With harmonic transition-state theory on optB88-vdW//rev-vdW-DF2, we obtain for the surface reaction C2H4_ads → CH2CH_ads + H_ads on single-crystal W(110) (remark: the same calculation in rev-vdW-DF2 missed its lab check on barriers) a log10 of the rate constant of the forward reaction in s⁻¹ at 200 °C of 10.7, a log10 of the rate constant of the forward reaction in s⁻¹ at 300 °C of 11.1, a log10 of the rate constant of the forward reaction in s⁻¹ at 400 °C of 11.5, a log10(k_rev/s⁻¹) at 300 °C, per site at unit coverages of 4.9 and a log10 of the reactive sticking coefficient at 300 °C of 0.0.
Calculations on the surface reaction CH3O_ads → CH3_ads + O_ads on single-crystal Ru(10-11) with harmonic transition-state theory on RPBE//rev-vdW-DF2 yield a log10 of the rate constant of the forward reaction in s⁻¹ at 200 °C of -0.2, a log10 of the rate constant of the forward reaction in s⁻¹ at 300 °C of 2.2, a log10 of the rate constant of the forward reaction in s⁻¹ at 400 °C of 3.8 and a log10(k_rev/s⁻¹) at 300 °C, per site at unit coverages of -5.7.
Calculations on the reaction Rh(acac)2* → Rh(CH3C(O)CHC(CH2)O)(acac)* + H* on Rh(211) (acac: acetylacetonate) with harmonic transition-state theory on r²SCAN+rVV10//rev-vdW-DF2 (remark: the same calculation in rev-vdW-DF2 missed its lab check on barriers; the slab's lower magnetic state isn't used) yield a log10 of the rate constant of the forward reaction in s⁻¹ at 200 °C of 9.3, a log10 of the rate constant of the forward reaction in s⁻¹ at 300 °C of 9.5, a log10 of the rate constant of the forward reaction in s⁻¹ at 400 °C of 9.7 and a log10(k_rev/s⁻¹) at 300 °C, per site at unit coverages of 4.6.
Calculations on the reaction TiHN* → TiN* + H* on N/Ti-terminated TiN(100) with harmonic transition-state theory on r²SCAN+rVV10//rev-vdW-DF2 (remark: the same calculation in rev-vdW-DF2 missed its lab check on barriers) yield a log10 of the rate constant of the forward reaction in s⁻¹ at 200 °C of -1.5, a log10 of the rate constant of the forward reaction in s⁻¹ at 300 °C of 1.1, a log10 of the rate constant of the forward reaction in s⁻¹ at 400 °C of 3.0 and a log10(k_rev/s⁻¹) at 300 °C, per site at unit coverages of 9.4.
Calculations on the reaction SiHCl3* → SiHCl2* + Cl* on Si-terminated TiSi(210) (axes b < c < a) with harmonic transition-state theory on optB88-vdW//rev-vdW-DF2 (remark: the same calculation in rev-vdW-DF2 missed its lab check on barriers; the barrier may be too low, as DFT didn't follow the whole path) yield a log10 of the rate constant of the forward reaction in s⁻¹ at 200 °C of 10.8, a log10 of the rate constant of the forward reaction in s⁻¹ at 300 °C of 11.1, a log10 of the rate constant of the forward reaction in s⁻¹ at 400 °C of 11.3, a log10(k_rev/s⁻¹) at 300 °C, per site at unit coverages of 4.3 and a log10 of the reactive sticking coefficient at 300 °C of 0.0.
Calculations on the reaction CHCHC* → CCHC* + H* on Al-terminated Al3Ta(110) with harmonic transition-state theory on optB88-vdW//rev-vdW-DF2 (remark: the same calculation in rev-vdW-DF2 missed its lab check on barriers; a much lower path may exist) yield a log10 of the rate constant of the forward reaction in s⁻¹ at 200 °C of -0.3, a log10 of the rate constant of the forward reaction in s⁻¹ at 300 °C of 2.1, a log10 of the rate constant of the forward reaction in s⁻¹ at 400 °C of 3.7 and a log10(k_rev/s⁻¹) at 300 °C, per site at unit coverages of 6.6.
Calculations on the surface reaction CH3CH2C(O)CHCHCHCH_ads → CH3CHC(O)CHCHCHCH_ads + H_ads on single-crystal Ni(111) with harmonic transition-state theory on rev-vdW-DF2 (remark: this method missed its lab check on barriers) yield a log10 of the rate constant of the forward reaction in s⁻¹ at 200 °C of 9.7, a log10 of the rate constant of the forward reaction in s⁻¹ at 300 °C of 10.3 and a log10 of the rate constant of the forward reaction in s⁻¹ at 400 °C of 10.6.
With harmonic transition-state theory on r²SCAN+rVV10//rev-vdW-DF2, we obtain for the reaction SiBrCl2* → SiCl2* + Br* on Si/Ti-terminated C54-TiSi2(131) (axes a < b < c) (remark: the same calculation in rev-vdW-DF2 missed its lab check on barriers) a log10 of the rate constant of the forward reaction in s⁻¹ at 200 °C of 12.1, a log10 of the rate constant of the forward reaction in s⁻¹ at 300 °C of 12.2, a log10 of the rate constant of the forward reaction in s⁻¹ at 400 °C of 12.3 and a log10(k_rev/s⁻¹) at 300 °C, per site at unit coverages of 0.8.